formula, symmetry, theory, remark, Ti4Ge2SnPb–Ti4Ge2AlPb mixing energy (P2/m endmembers as reference) [meV atom⁻¹]
Ti8Ge4AlSnPb2, C2/m, r2SCAN+SOC, doubtful: it includes the strain energy of another functional's geometry, 1.095